Calculated properties

Formula; Case; Theory; Si–F(leaving group) Wiberg bond index; Intrinsic atomic orbital (IAO) charge on the Si center [e]; IAO charge q(F) of the leaving atom [e]
second transition state in the aqueous cleavage of the Si-F bond of Si(OH)3-F by water; "1 further explicit water, in pure water, associative path; at this point: Si-F breaks and 2 H transfers"; ωB97M-V/SMD//B3LYP-D4; 0.29; 1.92; -0.62